Formula & Symmetry & Case & Theory & Remark & Result \\
\hline
Al/Al(111), single adatom at a B-type step with alternating Al and Co edge atoms & - & - & RPBE & the same calculation in r2SCAN+rVV10 missed its lab check on barriers; the adatom is metastable, as it's lower once it enters or rearranges the surface; the adatom is partly embedded, or the surface buckles under it; the clean slab's structure differs between functionals; the added element's arrangement is assumed & hopping barrier along the step's foot 0.799 eV \\
an O vacancy with added 2 F near the interface of Al2O3 on Si(001) & - & 0.2 Å into the amorphous Al2O3 from interface 1, the upper (001) face of Si against Al2O3 & HISS & one site in one model; not checked against measurements & binding energy (positive if bound) relative to 2 free F atoms (charge 0 before and after) 9.69 eV; binding energy (positive if bound) relative to 2 free F atoms (Fermi level at the VBM of Si) 9.69 eV; binding energy (positive if bound) relative to 2 free F atoms (Fermi level at mid-gap of Si) 9.69 eV; binding energy (positive if bound) relative to 2 free F atoms (Fermi level at the CBM of Si) 9.69 eV \\
P-4m2 phase of Si$_3$Ge with boron substituted for 0.521% of its silicon atoms (1.9×10²⁰ dopants per cm³) & - & ordered alloy, periodic array of neutral dopants, site beside 4 Si, at the undoped r2SCAN lattice, site symmetry -42m & r²SCAN & the same calculation in HSE06 missed its lab check; another form is close in energy, and other methods may prefer it & change from spin-orbit coupling in the optical effective mass (undoped host with as many holes in rigid bands) 13 % \\
4H-SiC & P63mc & Hg on Si's site, 4H polytype, charge +1, spin 3/2, on the hexagonal site of Si, about C3v symmetry, nucleus: Si with 4 C at 1.86 to 1.88 Å, 1.86 Å from the atom with the most spin, mean of 3 alike, the higher in isotropic coupling's size of 2 such & HSE06 & - & net spin on the atom (in its Voronoi cell) 0.009 electrons; net s spin on the atom (in its PAW sphere) -0.002 electrons; net p spin on the atom (in its PAW sphere) -0.004 electrons; net d spin on the atom (in its PAW sphere) 0.009 electrons \\
bare a-HfO$_2$ modified by 2:1 F-for-O replacement (0.8/nm²) & - & recoil ejection of HfF from the surface, kick along the outward normal to the group HfF as a whole with ligands that it shared with its neighbours, which has 5 Hf-O and 1 F-Hf bonds to the surface and whose Hf lies 1.08 Å below the highest atom, 1.19 nm² cell at 0 K, one trajectory after a recoil of 20.49 eV & r²SCAN molecular dynamics & a learned potential made the glass & gain in potential energy (at 13.28 fs) 2.07 eV; gain in potential energy (at 24.21 fs) 3.62 eV; gain in potential energy (at 37.84 fs) 6.04 eV; gain in potential energy (at 51.91 fs) 7.03 eV; gain in potential energy (at 67.86 fs) 9.19 eV; gain in potential energy (at 85.69 fs) 10.85 eV \\
α-cristobalite SiO$_2$(101) slab bearing 4.9 single silanols (≡Si-OH) per square nanometer of surface & - & band of the skeletal bend at CH bonded to two C and Hf (mixed with the bend of CH bonded to two C and Hf; skeletal bend at Hf bonded to 10 C, Cl and O; the higher in wavenumber of 2 such; 4 modes per cell) at the reacting site after the step O-H* + HfCp2Cl2 → O-Hf(C5H5)2Cl* + HCl, 1.6 nm² cell & PBEsol & not checked against measurements; the product may have lower forms; rough, from few k-points & infrared intensity (per cell, summed over both in-plane directions) 16 km/mol \\
surface-hydroxylated anatase TiO$_2$(001) (4.7 OH_t/nm²) & - & C atom (in C6H15O3Ti; bonded to H, O and 2 C; one of 2 alike) of the adsorbed product of the step O-Ti(OiPr)3* + H2O → O-Ti(OH)(OiPr)2* + iPrOH (earlier: Ti(OiPr)4 binds at O-H and loses OiPr as iPrOH), coverage 0.78 per nm² & r²SCAN ΔSCF on r²SCAN+rVV10 geometries & not checked against measurements; the real surface's full reconstruction is left out; the product may have lower forms & core-level C 1s binding-energy shift (relative to C bonded to H, O and 2 C in gaseous Ti(OiPr)4) -0.20 eV; initial-state part of the C 1s shift (relative to C bonded to H, O and 2 C in gaseous Ti(OiPr)4) 0.87 eV \\
clean Ir(111) & - & band of the rock of CH3 bonded to Si (the highest in wavenumber of 3 such; 3 modes per cell) at the reacting site after the step SiHMe3 → SiMe3* + H*, 1.0 nm² cell & r²SCAN+rVV10 & such values missed their lab check in r2SCAN+rVV10; the product may have lower forms & harmonic wavenumber (intensity-weighted mean) 818 cm-1; harmonic wavenumber with D in place of H 672 cm-1 \\